formula	symmetry	method	remark	result
Zr3Rh2AuAl3	P-62m	r²SCAN	-	N_4d(E_F) of Zr in states/(eV·Zr atom) 0.29; N_4d(E_F) of Rh in states/(eV·Rh atom) 0.24; N_5d(E_F) of Au in states/(eV·Au atom) 0.034; N_3p(E_F) of Al in states/(eV·Al atom) 0.13
orthorhombic ZnNiPdO4	Imma, No. 74	r²SCAN+U	-	stiffness coefficient c44 78.5 GPa; stiffness coefficient c55 66.1 GPa; stiffness coefficient c66 45.8 GPa
tetragonal ScPaGe2O8	I-4m2, No. 119	r²SCAN	-	bandgap (r2SCAN, SOC not included) 3.67 eV
triclinic (N2H6)(BF4)2	P-1, No. 2	r²SCAN+rVV10	-	stiffness coefficient c45 0.6 GPa; stiffness coefficient c46 -4.0 GPa; stiffness coefficient c56 4.9 GPa
AgSeF6	Fm-3m	r²SCAN	metallic, and in good metals electrons carry most of the heat	bulk modulus divided by modulus of rigidity 3.89; speed of sound (longitudinal) 4.36 km s⁻¹; shear sound velocity 1.91 km s⁻¹; average acoustic velocity 2.15 km s⁻¹; characteristic Debye temperature Θ 245 K; minimal lattice thermal conductivity (k_min) 0.67 W/(m·K)
orthorhombic Sc2Se	Cmcm, No. 63	r²SCAN	-	avg. Bader charge (Sc) 0.75 e; avg. Bader charge (Se) -1.50 e
monoclinic MnInSnCl5	C2/c, No. 15	HSE06	-	calculated smallest direct gap 4.01 eV; bandgap calculated with spin–orbit coupling (SOC) 3.74 eV
hexagonal MgTi4InC2	P-6m2, No. 187	r²SCAN	-	occupation n_2p per C atom 3.4; occupied C 2p band center relative to the Fermi level -3.47 eV
La2(C3H2O6)3·6H2O	R32	r²SCAN+rVV10	-	avg. Bader charge (La) 2.35 e; avg. Bader charge (H) 0.65 e; avg. Bader charge (C) 1.55 e; avg. Bader charge (O) -1.26 e
rhombohedral CeBr2	R3m, No. 160	r²SCAN+rVV10	-	shortest Ce–Br distance 3.02 angstrom
Ag2AuSbTe4	P2/m	r²SCAN+rVV10	-	real relative permittivity (n² − k²) at 633 nm 1.2; imaginary permittivity ε″ at 633 nm 27
La5Pd2Ge5	C2/m	r²SCAN	-	ħω_p (intraband, unscreened) 1.93 eV; minimum Drude plasma frequency over polarization directions 1.63 eV; lowest bulk plasmon energy 13.52 eV; solar absorptance α_s (opaque) 49 %; light transmittance τ_v of a 10 nm layer 29 %; hyperbolic window width 0.00 eV
La2CuAu3Al4	P-4m2	r²SCAN	-	wavelength of the dip in reflectivity 580 nm; R at the reflectance dip 47 %
monoclinic BaTeO4	P21/c, No. 14	r²SCAN	-	m_h* normal to the bc plane 2.0 m_e; hole effective mass along b 3.2 m_e; m*_h,∥c 4.6 m_e
trigonal MgHf2P3	P-3m1, No. 164	r²SCAN	-	N_5d(E_F) of Hf in states/(eV·Hf atom) 0.39; N_3p(E_F) of P in states/(eV·P atom) 0.098
monoclinic Rb3CeU2Se6	C2/m, No. 12	r²SCAN+rVV10	-	mean atomic volume 32.4 Å³ per atom
trigonal KHgMnBr6	P-31c, No. 163	r²SCAN+U+rVV10	-	magnitude of the Mn quadrupole coupling constant 3.62 MHz; highest-frequency Mn NQR line 1.09 MHz; main component V_zz of the EFG tensor at Br -24.5 ×10²¹ V/m²; Br-site field-gradient asymmetry parameter 0.99; magnitude of the Br quadrupole coupling constant 183 MHz; highest-frequency Br NQR line 106 MHz
orthorhombic YSn	Cmcm, No. 63	r²SCAN	-	interband ε_2 averaged over 800–2500 nm 18
monoclinic K2ScPuTe4	P2/m, No. 10	r²SCAN+rVV10	-	energy above the convex hull 12 meV per atom; energy of cohesion 3.93 eV atom⁻¹; density 5.30 g/cc; SOC-corrected formation energy -1.441 eV atom⁻¹
monoclinic RbBiO2	C2/c, No. 15	r²SCAN	-	occupation n_4p per Rb atom 6.0; DOS-weighted average of E − E_VBM over occupied Rb 4p states -9.87 eV; occupation n_6s per Bi atom 1.6; DOS-weighted average of E − E_VBM over occupied Bi 6s states -8.53 eV; occupation n_6p per Bi atom 1.6; DOS-weighted average of E − E_VBM over occupied Bi 6p states -2.96 eV
orthorhombic Co4Ir5	Immm, No. 71	r²SCAN	-	mean atomic volume 12.9 Å³ per atom
monoclinic BaCu3Zn	P21/m, No. 11	r²SCAN	-	CIELAB lightness 82; CIELAB a* 1; b* value 4; chroma (C*_ab) 4
Cu2ZnSiSe2S2	Fmm2	r²SCAN shifted to the HSE06 gap	-	calculated absorption onset relative to the band gap 0.10 eV; optical absorption edge at 10 μm⁻¹ (direct transitions only) 3.15 eV; α_dir(589 nm) 1.1 per μm; ideal solar cell efficiency η (thickness L = 0.5 μm, direct absorption) 19.0 %
C12H14CuN4O5	C2	r²SCAN+rVV10	-	stiffness coefficient c11 52.6 GPa; stiffness coefficient c12 28.7 GPa; stiffness coefficient c13 24.3 GPa; stiffness coefficient c22 29.4 GPa; stiffness coefficient c23 24.1 GPa; stiffness coefficient c33 59.9 GPa